Calculated properties

amorphous InZnO_x (In/Zn = 1/5), O atom (bonded to 2 In and 2 Zn; 3.67 Å from the defect) at an O vacancy (charge 0; the missing O was bonded to 1 In and 3 Zn; nearest metals Zn at 1.7 Å, In at 1.8 Å, Zn at 2.1 Å, Zn at 2.2 Å and Zn at 3.2 Å) / HSE06 on r²SCAN geometries (remark: such values missed their lab check; a learned potential made the glass; includes a lasting rearrangement of the glass) / ¹⁷O quadrupolar coupling constant C_Q 3.81 MHz
amorphous oxide with a metal composition of In:Ga:Zn = 3:2:1, O atom (bonded to 2 In and 1 Ga; 3.31 Å from the defect) at an O vacancy holding one H (charge -1; as H on metal; the missing O was bonded to 2 In and 1 Ga; nearest metals Ga at 1.7 Å, In at 1.8 Å, In at 2.2 Å, Ga at 3.1 Å and Ga at 3.4 Å) / DFT (r2SCAN) (remark: such values missed their lab check; a learned potential made the glass; it may ionize in a larger cell; metals trap two of the electrons, and in HSE06 such forms are almost never as stable as charge +1) / ¹⁷O quadrupolar coupling constant C_Q 5.58 MHz / quadrupole asymmetry parameter η 0.28
amorphous In-Zn oxide (In:Zn = 2:1), O atom (bonded to 3 In and 1 Zn; 3.51 Å from the defect) at an O vacancy (charge 0; the missing O was bonded to 3 In; nearest metals In at 1.7 Å, In at 2.1 Å, In at 3.4 Å, In at 3.6 Å and In at 3.8 Å) / HSE06 on r²SCAN geometries (remark: such values missed their lab check; a learned potential made the glass; it may ionize in a larger cell) / ¹⁷O quadrupolar coupling constant C_Q 1.75 MHz
amorphous InGaO_x (In/Ga = 1/1), O atom (bonded to 1 In and 2 Ga; 3.70 Å from the defect) at interstitial H (charge +1; as a hydroxyl; nearest metals Ga at 2.5 Å, In at 2.6 Å, In at 2.9 Å, Ga at 3.1 Å and Ga at 3.2 Å) / LAK on r²SCAN geometries (remark: such values missed their lab check; a learned potential made the glass) / ¹⁷O quadrupolar coupling constant C_Q -5.71 MHz
amorphous In-Zn oxide (In:Zn = 1:2), O atom (bonded to 1 In and 3 Zn; 2.76 Å from the defect) at an O vacancy holding two H (charge 0; as two H on metals; the missing O was bonded to 2 In and 2 Zn; nearest metals Zn at 1.9 Å, In at 2.4 Å, Zn at 2.6 Å, In at 2.8 Å and Zn at 3.0 Å) / LAK on r²SCAN geometries (remark: such values missed their lab check; a learned potential made the glass) / ¹⁷O quadrupolar coupling constant C_Q -1.92 MHz
amorphous Ga-Zn oxide (Ga:Zn = 2:1), O atom (bonded to 3 Ga; 3.73 Å from the defect) at an O vacancy holding two H (charge +2; as one H on metal and a hydroxyl; the missing O was bonded to 2 Ga and 1 Zn; nearest metals Zn at 1.7 Å, Ga at 1.8 Å, Ga at 3.1 Å, Ga at 3.3 Å and Ga at 3.3 Å) / LAK on r²SCAN geometries (remark: such values missed their lab check; a learned potential made the glass; includes a lasting rearrangement of the glass) / ¹⁷O quadrupolar coupling constant C_Q 3.94 MHz
amorphous oxide with a metal composition of In:Ga:Zn = 1:1:4, O atom (bonded to 1 In, 1 Ga and 2 Zn; 3.72 Å from the defect) at interstitial H (charge +1; as a hydroxyl; nearest metals Zn at 2.4 Å, In at 2.5 Å, Zn at 2.5 Å, In at 2.6 Å and Zn at 2.7 Å) / HSE06 on r²SCAN geometries (remark: such values missed their lab check; a learned potential made the glass; includes a lasting rearrangement of the glass) / ¹⁷O quadrupolar coupling constant C_Q 3.77 MHz
amorphous InGaO_x (In/Ga = 1/5), O atom (bonded to 2 In and 1 Ga at 1.85 to 2.36 Å), defect-free, quenched sample 8 / LAK on r²SCAN geometries (remark: such values missed their lab check; a learned potential made the glass) / ¹⁷O quadrupolar coupling constant C_Q 4.54 MHz
amorphous InGaO_x (In/Ga = 1/2), O atom (neighbours Ga at 1.80 Å (which has 4 O), In at 2.09 Å (5 O), In at 2.17 Å (6 O); 2.52 Å from the defect) at an O vacancy holding one H (charge -1; as H on metal; the missing O was bonded to 1 In and 3 Ga; nearest metals Ga at 1.4 Å, Ga at 2.0 Å, Ga at 2.3 Å, In at 3.1 Å and Ga at 3.3 Å) / DFT (r2SCAN) (remark: such values missed their lab check; a learned potential made the glass; metals trap two of the electrons, and in HSE06 such forms are almost never as stable as charge +1) / ¹⁷O quadrupolar coupling constant C_Q 4.47 MHz / quadrupole asymmetry parameter η 0.70
amorphous InGaO_x (In/Ga = 2/1), O atom (bonded to 3 In and 1 Ga; 3.68 Å from the defect) at interstitial H (charge -1; as a hydroxyl; nearest metals Ga at 2.4 Å, In at 2.5 Å, In at 2.7 Å, In at 2.9 Å and In at 3.0 Å) / DFT (r2SCAN) (remark: such values missed their lab check; a learned potential made the glass; the structure isn't a minimum in HSE06; it may ionize in a larger cell; metals trap two of the electrons, and in HSE06 such forms are almost never as stable as charge +1) / ¹⁷O quadrupolar coupling constant C_Q 2.01 MHz / quadrupole asymmetry parameter η 0.56
non-crystalline InGaZnO$_{4}$ formed by cooling at 3 kelvin per picosecond, O atom (bonded to 2 In and 2 Zn; 3.01 Å from the defect) at interstitial H (charge -1; as a hydroxyl; nearest metals Zn at 2.5 Å, In at 2.6 Å, In at 2.7 Å, In at 2.7 Å and In at 2.7 Å) / DFT (r2SCAN) (remark: such values missed their lab check; a learned potential made the glass; metals trap two of the electrons, and in HSE06 such forms are almost never as stable as charge +1; includes a lasting rearrangement of the glass) / ¹⁷O quadrupolar coupling constant C_Q -1.21 MHz / quadrupole asymmetry parameter η 0.51
amorphous InZnO_x (In/Zn = 1/1), O atom (bonded to 4 In; to 3 In and 1 Zn without the defect; 2.44 Å from the defect) at an O vacancy with one H 2.3 Å away (charge -1; as H on metal; the missing O was bonded to 1 In and 3 Zn; the metals nearest to the vacant site are In at 1.5 Å, Zn at 1.7 Å, Zn at 1.9 Å, Zn at 2.4 Å and Zn at 3.4 Å) / DFT (r2SCAN) (remark: such values missed their lab check; a learned potential made the glass; it may ionize in a larger cell; metals trap two of the electrons, and in HSE06 such forms are almost never as stable as charge +1) / ¹⁷O quadrupolar coupling constant C_Q 3.18 MHz / quadrupole asymmetry parameter η 0.24
amorphous oxide with a metal composition of In:Ga:Zn = 1:1:2, O atom (bonded to 1 In, 1 Ga and 2 Zn; 2.50 Å from the defect) at an O vacancy holding two H (charge 0; as two H on metals; the missing O was bonded to 1 In, 1 Ga and 2 Zn; nearest metals In at 2.1 Å, Zn at 2.1 Å, Zn at 2.1 Å, Ga at 2.5 Å and Zn at 3.4 Å) / HSE06 on r²SCAN geometries (remark: such values missed their lab check; a learned potential made the glass) / ¹⁷O quadrupolar coupling constant C_Q -2.82 MHz
amorphous InZnO_x (In/Zn = 5/1), O atom (bonded to 4 In; 2.77 Å from the defect) at an O vacancy (charge +2; the missing O was bonded to 3 In and 1 Zn; nearest metals In at 2.2 Å, In at 2.3 Å, Zn at 2.7 Å, In at 2.7 Å and In at 3.4 Å) / LAK on r²SCAN geometries (remark: such values missed their lab check; a learned potential made the glass) / ¹⁷O quadrupolar coupling constant C_Q -2.66 MHz
amorphous In-Ga-Zn oxide (In:Ga:Zn = 5:1:3), O atom (bonded to 2 In and 2 Zn; 2.54 Å from the defect) at interstitial H (charge +1; as a hydroxyl; nearest metals Zn at 2.4 Å, Zn at 2.5 Å, Zn at 2.5 Å, In at 2.6 Å and In at 2.7 Å) / HSE06 on r²SCAN geometries (remark: such values missed their lab check; a learned potential made the glass; the structure isn't a minimum in HSE06; includes a lasting rearrangement of the glass) / ¹⁷O quadrupolar coupling constant C_Q 2.78 MHz
non-crystalline Ga$_{2}$O$_{3}$, O atom (bonded to 3 Ga; 3.22 Å from the defect) at an O vacancy with one H 2.5 Å away (charge -1; as H on metal; the missing O was bonded to 3 Ga; the metals nearest to the vacant site are Ga at 1.1 Å, Ga at 1.6 Å, Ga at 2.5 Å, Ga at 3.1 Å and Ga at 3.4 Å) / LAK on r²SCAN geometries (remark: such values missed their lab check; a learned potential made the glass; metals trap two of the electrons) / ¹⁷O quadrupolar coupling constant C_Q 5.66 MHz
amorphous In-Ga-Zn oxide (In:Ga:Zn = 2:1:2), O atom (of a hydroxyl; neighbours Ga at 2.00 Å (which has 5 O), In at 2.13 Å (5 O), In at 2.47 Å (5 O); H at 1.000 Å; 1.0 Å from the defect) at interstitial H (charge +1; as a hydroxyl; nearest metals Zn at 2.5 Å, Ga at 2.5 Å, Zn at 2.5 Å, In at 2.7 Å and In at 2.7 Å) / LAK on r²SCAN geometries (remark: such values missed their lab check; a learned potential made the glass; includes a lasting rearrangement of the glass; the sign means little, as η is near 1) / ¹⁷O quadrupolar coupling constant C_Q -5.11 MHz / quadrupole asymmetry parameter η 0.82
amorphous oxide with a metal composition of In:Ga:Zn = 3:1:1, O atom (bonded to 4 In; 2.93 Å from the defect) at an O vacancy with one H 2.1 Å away (charge -1; as H on metal; the missing O was bonded to 1 In and 3 Zn; the metals nearest to the vacant site are Zn at 1.6 Å, Zn at 1.9 Å, In at 2.0 Å, Zn at 2.7 Å and Zn at 3.3 Å) / HSE06 on r²SCAN geometries (remark: such values missed their lab check; a learned potential made the glass; it may ionize in a larger cell; metals trap two of the electrons, and in HSE06 such forms are almost never as stable as charge +1) / ¹⁷O quadrupolar coupling constant C_Q 1.90 MHz
amorphous GaZnO_x (Ga/Zn = 1/2), O atom (bonded to 1 Ga and 3 Zn; 2.68 Å from the defect) at an O vacancy holding one H (charge +1; as H on metal; the missing O was bonded to 4 Zn; nearest metals Zn at 1.7 Å, Zn at 2.0 Å, Zn at 2.2 Å, Zn at 2.7 Å and Zn at 3.2 Å) / HSE06 on r²SCAN geometries (remark: such values missed their lab check; a learned potential made the glass) / ¹⁷O quadrupolar coupling constant C_Q 2.12 MHz
amorphous oxide with a metal composition of In:Ga:Zn = 1:3:6, O atom (bonded to 1 In, 1 Ga and 1 Zn; 2.86 Å from the defect) at an O vacancy holding one H (charge -1; as H on metal; the missing O was bonded to 2 Ga and 1 Zn; nearest metals Ga at 1.7 Å, Zn at 1.9 Å, Ga at 2.5 Å, Zn at 3.2 Å and Ga at 3.3 Å) / DFT (r2SCAN) (remark: such values missed their lab check; a learned potential made the glass; it may ionize in a larger cell; metals trap two of the electrons, and in HSE06 such forms are almost never as stable as charge +1) / ¹⁷O quadrupolar coupling constant C_Q 3.76 MHz / quadrupole asymmetry parameter η 0.48
amorphous GaZnO_x (Ga/Zn = 5/1), O atom (bonded to 3 Ga at 1.84 to 1.94 Å), defect-free, quenched sample 6 / LAK on r²SCAN geometries (remark: such values missed their lab check; a learned potential made the glass) / ¹⁷O quadrupolar coupling constant C_Q 5.57 MHz
amorphous InGaO_x (In/Ga = 3/1), O atom (bonded to 4 In; 2.81 Å from the defect) at interstitial H (charge -1; as H on metal; nearest metals In at 1.8 Å, In at 2.1 Å, In at 2.8 Å, In at 2.9 Å and In at 3.5 Å) / HSE06 on r²SCAN geometries (remark: such values missed their lab check; a learned potential made the glass; usually not the lowest form at this charge; the sign means little, as η is near 1) / ¹⁷O quadrupolar coupling constant C_Q -2.52 MHz
amorphous oxide with a metal composition of In:Ga:Zn = 2:3:1, O atom (bonded to 1 In, 1 Ga and 1 Zn; 2.70 Å from the defect) at an O vacancy holding one H (charge -1; as H on metal; the missing O was bonded to 2 In and 1 Ga; nearest metals In at 1.6 Å, Ga at 2.4 Å, In at 2.4 Å, Ga at 2.8 Å and Zn at 3.1 Å) / DFT (r2SCAN) (remark: such values missed their lab check; a learned potential made the glass; metals trap two of the electrons, and in HSE06 such forms are almost never as stable as charge +1) / ¹⁷O quadrupolar coupling constant C_Q 5.31 MHz / quadrupole asymmetry parameter η 0.51
amorphous oxide with a metal composition of In:Ga:Zn = 1:4:1, O atom (bonded to 1 In, 1 Ga and 1 Zn; 3.18 Å from the defect) at interstitial H (charge +1; as a hydroxyl; nearest metals Ga at 2.4 Å, In at 2.7 Å, Ga at 3.0 Å, Zn at 3.1 Å and Ga at 3.4 Å) / HSE06 on r²SCAN geometries (remark: such values missed their lab check; a learned potential made the glass) / ¹⁷O quadrupolar coupling constant C_Q 5.88 MHz
amorphous oxide with a metal composition of In:Ga:Zn = 10:1:1, O atom (bonded to 2 In and 1 Ga; 2.53 Å from the defect) at an O vacancy holding two H (charge 0; as two H on metals; the missing O was bonded to 2 Ga and 1 Zn; nearest metals Ga at 1.6 Å, Ga at 2.1 Å, Zn at 2.1 Å, Ga at 3.2 Å and In at 3.5 Å) / HSE06 on r²SCAN geometries (remark: such values missed their lab check; a learned potential made the glass; includes a lasting rearrangement of the glass) / ¹⁷O quadrupolar coupling constant C_Q 5.57 MHz
amorphous GaZnO_x (Ga/Zn = 1/1), O atom (bonded to 2 Ga and 1 Zn; 3.20 Å from the defect) at an O vacancy (charge 0; the missing O was bonded to 1 Ga and 2 Zn; nearest metals Ga at 1.5 Å, Zn at 1.6 Å, Zn at 1.8 Å, Zn at 2.9 Å and Zn at 3.8 Å) / DFT (r2SCAN) (remark: such values missed their lab check; a learned potential made the glass) / ¹⁷O quadrupolar coupling constant C_Q 5.05 MHz / quadrupole asymmetry parameter η 0.39
amorphous GaZnO_x (Ga/Zn = 1/5), O atom (bonded to 1 Ga and 3 Zn; 3.61 Å from the defect) at interstitial H (charge +1; as a hydroxyl; nearest metals Zn at 2.4 Å, Zn at 2.5 Å, Zn at 2.6 Å, Zn at 2.8 Å and Zn at 2.8 Å) / HSE06 on r²SCAN geometries (remark: such values missed their lab check; a learned potential made the glass) / ¹⁷O quadrupolar coupling constant C_Q -1.98 MHz
amorphous oxide with a metal composition of In:Ga:Zn = 1:2:1, O atom (bonded to 1 In and 2 Ga; 2.98 Å from the defect) at interstitial H (charge -1; as H on metal; nearest metals Ga at 1.7 Å, In at 2.1 Å, Zn at 3.5 Å, Ga at 3.6 Å and Ga at 3.8 Å) / DFT (r2SCAN) (remark: such values missed their lab check; a learned potential made the glass; usually not the lowest form at this charge; includes a lasting rearrangement of the glass) / ¹⁷O quadrupolar coupling constant C_Q 5.93 MHz / quadrupole asymmetry parameter η 0.08
amorphous In-Ga-Zn oxide (In:Ga:Zn = 5:1:6), O atom (bonded to 1 In and 3 Zn; 2.11 Å from the defect) at interstitial H (charge +1; as a hydroxyl; nearest metals Zn at 2.5 Å, Zn at 2.5 Å, Zn at 2.5 Å, Zn at 2.6 Å and Zn at 2.8 Å) / DFT (r2SCAN) (remark: such values missed their lab check; a learned potential made the glass; includes a lasting rearrangement of the glass) / ¹⁷O quadrupolar coupling constant C_Q -2.09 MHz / quadrupole asymmetry parameter η 0.65
amorphous oxide with a metal composition of In:Ga:Zn = 1:3:2, O atom (bonded to 1 In and 3 Zn; 3.14 Å from the defect) at an O vacancy (charge 0; the missing O was bonded to 1 In, 2 Ga and 1 Zn; nearest metals In at 1.6 Å, Ga at 2.0 Å, Zn at 2.1 Å, Ga at 2.2 Å and Zn at 3.6 Å) / LAK on r²SCAN geometries (remark: such values missed their lab check; a learned potential made the glass) / ¹⁷O quadrupolar coupling constant C_Q -1.48 MHz